DFT results

Y4SeS2 (space group R-3m) was studied in DFT-r2SCAN, where its G-modulus equals 42 GPa and its Young's modulus equals 106 GPa.
Ag8Cd16AuAl7O32 (space group C2, monoclinic) was studied in DFT-r2SCAN, where its G-modulus equals 17 GPa and its Young's modulus equals 47 GPa.